DFT results

| formula | symmetry | method | result |
|---|---|---|---|
| Hf8C5 | R-3m | r2SCAN | states at the Fermi level 0.30 per eV per atom |
| MgTi4Pt5 | P4/mmm | r2SCAN | shear modulus 92.6 GPa; Young's modulus 239 GPa; Poisson ratio 0.29; density 12.8 g/cm³; hydrostatic bulk modulus 190 GPa; universal anisotropy index 0.61 |
| ErTmH2I4 | P-6m2 | r²SCAN+rVV10 | volume 25.7 Å³ per atom |
| Sc5SbTe5 | C2/m | r²SCAN+rVV10 | elastic constant (C44) 27.0 GPa; elastic constant (C55) 48.0 GPa; elastic constant (C66) 27.0 GPa; elastic constant (C15) -15.0 GPa; elastic constant (C25) 0.8 GPa; elastic constant (C35) 15.0 GPa |